Calculated properties

Q: What does G0W0@ωB97X-D3(BJ)//ωB97X-D3(BJ) give for gaseous ZrCl3(acac) (name: (acetylacetonato)trichlorozirconium) (remark: not checked against measurements)?
A: The binding energy of occupied level 19 (counted from the highest, with levels of like energy grouped) is 16.2 eV, the binding energy of occupied level 20 (counted from the highest, with levels of like energy grouped) is 17.3 eV, the binding energy of occupied level 21 (counted from the highest, with levels of like energy grouped) is 17.7 eV, the binding energy of occupied level 22 (counted from the highest, with levels of like energy grouped) is 18.8 eV, the binding energy of occupied level 23 (counted from the highest, with levels of like energy grouped) is 20.3 eV and the binding energy of occupied level 24 (counted from the highest, with levels of like energy grouped) is 23.6 eV.

Task: estimate the G0W0@ωB97X-D3(BJ)//ωB97X-D3(BJ) result for gaseous Ir(hfac)(C2H4) (name: (ethylene)(hexafluoroacetylacetonato)iridium) (remark: not checked against measurements).
Answer: binding energy of occupied level 19 (counted from the highest, with levels of like energy grouped) 16.9 eV, binding energy of occupied level 20 (counted from the highest, with levels of like energy grouped) 17.1 eV, binding energy of occupied level 21 (counted from the highest, with levels of like energy grouped) 17.8 eV, binding energy of occupied level 22 (counted from the highest, with levels of like energy grouped) 18.7 eV, binding energy of occupied level 23 (counted from the highest, with levels of like energy grouped) 19.0 eV and binding energy of occupied level 24 (counted from the highest, with levels of like energy grouped) 19.6 eV

Task: estimate the G0W0@ωB97X-D3(BJ)//ωB97X-D3(BJ) result for gaseous CoCp(CO) (name: carbonyl(cyclopentadienyl)cobalt) (remark: not checked against measurements).
Answer: binding energy of occupied level 19 (counted from the highest, with levels of like energy grouped) 17.5 eV, binding energy of occupied level 20 (counted from the highest, with levels of like energy grouped) 17.9 eV, binding energy of occupied level 21 (counted from the highest, with levels of like energy grouped) 18.9 eV, binding energy of occupied level 22 (counted from the highest, with levels of like energy grouped) 22.4 eV, binding energy of occupied level 23 (counted from the highest, with levels of like energy grouped) 26.9 eV and binding energy of occupied level 24 (counted from the highest, with levels of like energy grouped) 34.7 eV

Q: What does G0W0@ωB97X-D3(BJ)//ωB97X-D3(BJ) give for gaseous Cu(acac)(thf) (name: (acetylacetonato)(tetrahydrofuran)copper) (remark: not checked against measurements)?
A: The binding energy of occupied level 19 (counted from the highest, with levels of like energy grouped) is 15.3 eV, the binding energy of occupied level 20 (counted from the highest, with levels of like energy grouped) is 15.5 eV, the binding energy of occupied level 21 (counted from the highest, with levels of like energy grouped) is 15.6 eV, the binding energy of occupied level 22 (counted from the highest, with levels of like energy grouped) is 15.6 eV, the binding energy of occupied level 23 (counted from the highest, with levels of like energy grouped) is 16.6 eV and the binding energy of occupied level 24 (counted from the highest, with levels of like energy grouped) is 17.7 eV.

Q: What does G0W0@ωB97X-D3(BJ)//ωB97X-D3(BJ) give for gaseous Mn(OAc) (name: (acetato)manganese) (remark: not checked against measurements)?
A: The binding energy of occupied level 19 (counted from the highest, with levels of like energy grouped) is 33.2 eV.

Q: What does G0W0@ωB97X-D3(BJ)//ωB97X-D3(BJ) give for gaseous Cr(C2Me2)(CO)4 (name: (2-butyne)tetracarbonylchromium) (remark: not checked against measurements)?
A: The binding energy of occupied level 19 (counted from the highest, with levels of like energy grouped) is 19.2 eV, the binding energy of occupied level 20 (counted from the highest, with levels of like energy grouped) is 22.0 eV, the binding energy of occupied level 21 (counted from the highest, with levels of like energy grouped) is 23.9 eV, the binding energy of occupied level 22 (counted from the highest, with levels of like energy grouped) is 25.3 eV and the binding energy of occupied level 23 (counted from the highest, with levels of like energy grouped) is 34.3 eV.

Q: What does G0W0@ωB97X-D3(BJ)//ωB97X-D3(BJ) give for gaseous HfEt(NMe2)2 (name: bis(dimethylamido)(ethyl)hafnium) (remark: not checked against measurements)?
A: The binding energy of occupied level 19 (counted from the highest, with levels of like energy grouped) is 19.8 eV, the binding energy of occupied level 20 (counted from the highest, with levels of like energy grouped) is 22.8 eV, the binding energy of occupied level 21 (counted from the highest, with levels of like energy grouped) is 23.3 eV, the binding energy of occupied level 22 (counted from the highest, with levels of like energy grouped) is 27.0 eV, the binding energy of occupied level 23 (counted from the highest, with levels of like energy grouped) is 39.1 eV and the binding energy of occupied level 24 (counted from the highest, with levels of like energy grouped) is 39.4 eV.

Task: estimate the G0W0@ωB97X-D3(BJ)//ωB97X-D3(BJ) result for gaseous MoCl4(PMe3)2 (name: tetrachlorobis(trimethylphosphine)molybdenum) (remark: not checked against measurements).
Answer: binding energy of occupied level 19 (counted from the highest, with levels of like energy grouped) 15.2 eV, binding energy of occupied level 20 (counted from the highest, with levels of like energy grouped) 15.7 eV, binding energy of occupied level 21 (counted from the highest, with levels of like energy grouped) 18.2 eV, binding energy of occupied level 22 (counted from the highest, with levels of like energy grouped) 22.8 eV, binding energy of occupied level 23 (counted from the highest, with levels of like energy grouped) 23.3 eV and binding energy of occupied level 24 (counted from the highest, with levels of like energy grouped) 23.9 eV

Task: estimate the G0W0@ωB97X-D3(BJ)//ωB97X-D3(BJ) result for gaseous Zn(NHtBu) (name: (tert-butylamido)zinc) (remark: not checked against measurements).
Answer: binding energy of occupied level 19 (counted from the highest, with levels of like energy grouped) 22.2 eV, binding energy of occupied level 20 (counted from the highest, with levels of like energy grouped) 23.6 eV and binding energy of occupied level 21 (counted from the highest, with levels of like energy grouped) 26.8 eV

Q: What does G0W0@ωB97X-D3(BJ)//ωB97X-D3(BJ) give for gaseous OSiMe3 (name: trimethylsiloxyl radical) (remark: not checked against measurements)?
A: The binding energy of occupied level 19 (counted from the highest, with levels of like energy grouped) is 30.4 eV.

Q: What does G0W0@ωB97X-D3(BJ)//ωB97X-D3(BJ) give for gaseous CoOI2 (name: diiodooxocobalt) (remark: not checked against measurements; a ground state's spin is unsure)?
A: The binding energy of occupied level 19 (counted from the highest, with levels of like energy grouped) is 13.4 eV, the binding energy of occupied level 20 (counted from the highest, with levels of like energy grouped) is 14.4 eV, the binding energy of occupied level 21 (counted from the highest, with levels of like energy grouped) is 15.0 eV, the binding energy of occupied level 22 (counted from the highest, with levels of like energy grouped) is 15.4 eV, the binding energy of occupied level 23 (counted from the highest, with levels of like energy grouped) is 20.7 eV and the binding energy of occupied level 24 (counted from the highest, with levels of like energy grouped) is 21.4 eV.

Task: estimate the G0W0@ωB97X-D3(BJ)//ωB97X-D3(BJ) result for gaseous Zr(OMe)4(NCMe) (name: (acetonitrile)tetramethoxozirconium) (remark: not checked against measurements).
Answer: binding energy of occupied level 19 (counted from the highest, with levels of like energy grouped) 36.4 eV

Task: estimate the G0W0@ωB97X-D3(BJ)//ωB97X-D3(BJ) result for gaseous MoCl3(NEt2) (name: trichloro(diethylamido)molybdenum) (remark: not checked against measurements).
Answer: binding energy of occupied level 19 (counted from the highest, with levels of like energy grouped) 16.7 eV, binding energy of occupied level 20 (counted from the highest, with levels of like energy grouped) 17.1 eV, binding energy of occupied level 21 (counted from the highest, with levels of like energy grouped) 20.1 eV, binding energy of occupied level 22 (counted from the highest, with levels of like energy grouped) 21.4 eV, binding energy of occupied level 23 (counted from the highest, with levels of like energy grouped) 23.7 eV and binding energy of occupied level 24 (counted from the highest, with levels of like energy grouped) 24.0 eV

Q: What does G0W0@ωB97X-D3(BJ)//ωB97X-D3(BJ) give for gaseous SiH(NEt2)2 (name: bis(diethylamido)hydridosilicon) (remark: not checked against measurements)?
A: The binding energy of occupied level 19 (counted from the highest, with levels of like energy grouped) is 16.5 eV, the binding energy of occupied level 20 (counted from the highest, with levels of like energy grouped) is 17.4 eV, the binding energy of occupied level 21 (counted from the highest, with levels of like energy grouped) is 18.9 eV, the binding energy of occupied level 22 (counted from the highest, with levels of like energy grouped) is 19.4 eV, the binding energy of occupied level 23 (counted from the highest, with levels of like energy grouped) is 20.8 eV and the binding energy of occupied level 24 (counted from the highest, with levels of like energy grouped) is 23.0 eV.

Task: estimate the G0W0@ωB97X-D3(BJ)//ωB97X-D3(BJ) result for gaseous MoCl2(PMe3) (name: dichloro(trimethylphosphine)molybdenum) (remark: not checked against measurements).
Answer: binding energy of occupied level 19 (counted from the highest, with levels of like energy grouped) 23.0 eV, binding energy of occupied level 20 (counted from the highest, with levels of like energy grouped) 23.3 eV, binding energy of occupied level 21 (counted from the highest, with levels of like energy grouped) 23.4 eV and binding energy of occupied level 22 (counted from the highest, with levels of like energy grouped) 25.3 eV

Task: estimate the G0W0@ωB97X-D3(BJ)//ωB97X-D3(BJ) result for gaseous IrCp(vtms)(CO) (name: carbonyl(cyclopentadienyl)(vinyltrimethylsilane)iridium) (remark: not checked against measurements).
Answer: binding energy of occupied level 19 (counted from the highest, with levels of like energy grouped) 15.1 eV, binding energy of occupied level 20 (counted from the highest, with levels of like energy grouped) 15.7 eV, binding energy of occupied level 21 (counted from the highest, with levels of like energy grouped) 15.9 eV, binding energy of occupied level 22 (counted from the highest, with levels of like energy grouped) 18.0 eV, binding energy of occupied level 23 (counted from the highest, with levels of like energy grouped) 18.4 eV and binding energy of occupied level 24 (counted from the highest, with levels of like energy grouped) 18.4 eV

Q: What does G0W0@ωB97X-D3(BJ)//ωB97X-D3(BJ) give for gaseous FeCpCl(CO) (name: carbonylchloro(cyclopentadienyl)iron) (remark: not checked against measurements; a ground state's spin is unsure)?
A: The binding energy of occupied level 19 (counted from the highest, with levels of like energy grouped) is 14.6 eV, the binding energy of occupied level 20 (counted from the highest, with levels of like energy grouped) is 16.2 eV, the binding energy of occupied level 21 (counted from the highest, with levels of like energy grouped) is 16.5 eV, the binding energy of occupied level 22 (counted from the highest, with levels of like energy grouped) is 18.2 eV, the binding energy of occupied level 23 (counted from the highest, with levels of like energy grouped) is 18.7 eV and the binding energy of occupied level 24 (counted from the highest, with levels of like energy grouped) is 19.6 eV.

Task: estimate the G0W0@ωB97X-D3(BJ)//ωB97X-D3(BJ) result for gaseous Ni(Me-amd)2 (name: bis(N,N'-dimethylacetamidinato)nickel) (remark: not checked against measurements).
Answer: binding energy of occupied level 19 (counted from the highest, with levels of like energy grouped) 15.8 eV, binding energy of occupied level 20 (counted from the highest, with levels of like energy grouped) 16.1 eV, binding energy of occupied level 21 (counted from the highest, with levels of like energy grouped) 16.1 eV, binding energy of occupied level 22 (counted from the highest, with levels of like energy grouped) 17.0 eV, binding energy of occupied level 23 (counted from the highest, with levels of like energy grouped) 20.8 eV and binding energy of occupied level 24 (counted from the highest, with levels of like energy grouped) 22.7 eV

Q: What does G0W0@ωB97X-D3(BJ)//ωB97X-D3(BJ) give for gaseous Ta(NtBu)(NMe2) (name: (tert-butylimido)(dimethylamido)tantalum) (remark: not checked against measurements)?
A: The binding energy of occupied level 19 (counted from the highest, with levels of like energy grouped) is 22.4 eV, the binding energy of occupied level 20 (counted from the highest, with levels of like energy grouped) is 23.3 eV, the binding energy of occupied level 21 (counted from the highest, with levels of like energy grouped) is 26.3 eV and the binding energy of occupied level 22 (counted from the highest, with levels of like energy grouped) is 27.7 eV.

Q: What does G0W0@ωB97X-D3(BJ)//ωB97X-D3(BJ) give for gaseous CoCl2(AsH3) (name: (arsine)dichlorocobalt) (remark: not checked against measurements)?
A: The binding energy of occupied level 19 (counted from the highest, with levels of like energy grouped) is 14.6 eV, the binding energy of occupied level 20 (counted from the highest, with levels of like energy grouped) is 14.6 eV, the binding energy of occupied level 21 (counted from the highest, with levels of like energy grouped) is 14.8 eV, the binding energy of occupied level 22 (counted from the highest, with levels of like energy grouped) is 14.8 eV, the binding energy of occupied level 23 (counted from the highest, with levels of like energy grouped) is 22.4 eV and the binding energy of occupied level 24 (counted from the highest, with levels of like energy grouped) is 23.9 eV.

Task: estimate the G0W0@ωB97X-D3(BJ)//ωB97X-D3(BJ) result for gaseous MnCp(CO)(PH3) (name: carbonyl(cyclopentadienyl)(phosphine)manganese) (remark: not checked against measurements; a ground state's spin is unsure).
Answer: binding energy of occupied level 19 (counted from the highest, with levels of like energy grouped) 14.3 eV, binding energy of occupied level 20 (counted from the highest, with levels of like energy grouped) 14.4 eV, binding energy of occupied level 21 (counted from the highest, with levels of like energy grouped) 17.4 eV, binding energy of occupied level 22 (counted from the highest, with levels of like energy grouped) 17.5 eV, binding energy of occupied level 23 (counted from the highest, with levels of like energy grouped) 17.8 eV and binding energy of occupied level 24 (counted from the highest, with levels of like energy grouped) 21.6 eV

Task: estimate the G0W0@ωB97X-D3(BJ)//ωB97X-D3(BJ) result for gaseous MoCpBr2 (name: dibromo(cyclopentadienyl)molybdenum) (remark: not checked against measurements).
Answer: binding energy of occupied level 19 (counted from the highest, with levels of like energy grouped) 15.2 eV, binding energy of occupied level 20 (counted from the highest, with levels of like energy grouped) 18.8 eV, binding energy of occupied level 21 (counted from the highest, with levels of like energy grouped) 19.3 eV, binding energy of occupied level 22 (counted from the highest, with levels of like energy grouped) 22.7 eV, binding energy of occupied level 23 (counted from the highest, with levels of like energy grouped) 23.9 eV and binding energy of occupied level 24 (counted from the highest, with levels of like energy grouped) 28.3 eV

Q: What does G0W0@ωB97X-D3(BJ)//ωB97X-D3(BJ) give for gaseous (SiMe2OMe)2O (name: 1,3-dimethoxytetramethyldisiloxane)?
A: The binding energy of occupied level 19 (counted from the highest, with levels of like energy grouped) is 17.0 eV and the binding energy of occupied level 20 (counted from the highest, with levels of like energy grouped) is 18.2 eV.

Task: estimate the G0W0@ωB97X-D3(BJ)//ωB97X-D3(BJ) result for gaseous Mo(vtms)(CO)5 (name: pentacarbonyl(vinyltrimethylsilane)molybdenum) (remark: not checked against measurements).
Answer: binding energy of occupied level 19 (counted from the highest, with levels of like energy grouped) 18.5 eV, binding energy of occupied level 20 (counted from the highest, with levels of like energy grouped) 19.0 eV, binding energy of occupied level 21 (counted from the highest, with levels of like energy grouped) 19.4 eV, binding energy of occupied level 22 (counted from the highest, with levels of like energy grouped) 22.2 eV, binding energy of occupied level 23 (counted from the highest, with levels of like energy grouped) 23.1 eV and binding energy of occupied level 24 (counted from the highest, with levels of like energy grouped) 24.3 eV

Task: estimate the G0W0@ωB97X-D3(BJ)//ωB97X-D3(BJ) result for gaseous TaCl4(NMe2) (name: tetrachloro(dimethylamido)tantalum) (remark: not checked against measurements).
Answer: binding energy of occupied level 19 (counted from the highest, with levels of like energy grouped) 28.7 eV

Task: estimate the G0W0@ωB97X-D3(BJ)//ωB97X-D3(BJ) result for gaseous WCl3(OH) (name: trichloro(hydroxo)tungsten) (remark: not checked against measurements).
Answer: binding energy of occupied level 19 (counted from the highest, with levels of like energy grouped) 31.6 eV

Task: estimate the G0W0@ωB97X-D3(BJ)//ωB97X-D3(BJ) result for gaseous MoO2Cl(NEt2) (name: chloro(diethylamido)dioxomolybdenum) (remark: not checked against measurements).
Answer: binding energy of occupied level 19 (counted from the highest, with levels of like energy grouped) 19.8 eV, binding energy of occupied level 20 (counted from the highest, with levels of like energy grouped) 21.6 eV, binding energy of occupied level 21 (counted from the highest, with levels of like energy grouped) 23.6 eV, binding energy of occupied level 22 (counted from the highest, with levels of like energy grouped) 24.3 eV, binding energy of occupied level 23 (counted from the highest, with levels of like energy grouped) 25.2 eV and binding energy of occupied level 24 (counted from the highest, with levels of like energy grouped) 27.8 eV

Task: estimate the G0W0@ωB97X-D3(BJ)//ωB97X-D3(BJ) result for gaseous HfCp(OMe)2 (name: (cyclopentadienyl)dimethoxohafnium) (remark: not checked against measurements).
Answer: binding energy of occupied level 19 (counted from the highest, with levels of like energy grouped) 38.8 eV

Task: estimate the G0W0@ωB97X-D3(BJ)//ωB97X-D3(BJ) result for gaseous Fe(CO)4(NMe3) (name: tetracarbonyl(trimethylamine)iron) (remark: not checked against measurements).
Answer: binding energy of occupied level 19 (counted from the highest, with levels of like energy grouped) 34.1 eV